{"formula": "tin(100)–single-layer WSSe (Se side down) interface", "xc": "r2SCAN+rVV10 with HSE06 band edges", "remark": "this method failed a lab check: a barrier's change between two contacts, against spectra", "electron injection barrier [eV]": 1.02, "hole injection barrier [eV]": 0.910}
{"formula": "diiridium phosphide (111) (Fm-3m) on a zinc oxide (0001)A (P63mc) substrate", "xc": "r2SCAN+rVV10", "remark": "this method failed a lab check: work of separation", "work of separation (WoS) [J/m²]": 1.85}
{"formula": "Ir3Ge7(110) (Im-3m) contact to InGaAs2(100) (P-4m2) [zincblende (110)]", "xc": "r2SCAN+rVV10 with HSE06 band edges", "remark": "this method failed a lab check: a barrier's change between two metals on one substrate", "electron injection barrier [eV]": 0.404, "hole injection barrier [eV]": 0.155}
{"formula": "I4/mmm In(101) on Fm-3m Co2FeAl(100)", "xc": "r2SCAN+rVV10", "work of separation (WoS) [J/m²]": 2.88, "shortest film–substrate distance [Å]": 2.59, "work function of In minus that of Co2FeAl [eV]": -0.180}